crystal  symmetry  functional  colour CIELAB (L*)  colour CIELAB (a*)  colour CIELAB (b*)  colour CIELAB (C*)
RuPt  P4/nmm, #129  r²SCAN  91  0.00  3  3
Cs2YHg3F12  R-3m, #166  r²SCAN  25  -8  2  8
YMg2Ag  Cmcm  r²SCAN  88  -1  -1  2
Sr2Cu6P3  P-62m, #189  r²SCAN  68  9  -5  10
La2Pd2Ge  C2/c, #15  r²SCAN  77  -1  8  8
Mg3InSn2  Cmmm, #65  r²SCAN  91  -3  3  4
Ca3Zn4Ga2  C2/m, #12  r²SCAN  82  0.00  3  3
SrNiP  P213  r²SCAN  70  0.00  -2  2
CaPd3B  Cmcm, #63  r²SCAN  80  -4  5  7
Ti2FeCo3  P-3m1  r²SCAN  78  1  0.00  1
Ca3Zn4Al7  C2/m, #12  r²SCAN  83  1  -2  2
Sr2PdAs3  Fmmm, #69  r2SCAN+rVV10  70  -4  -3  5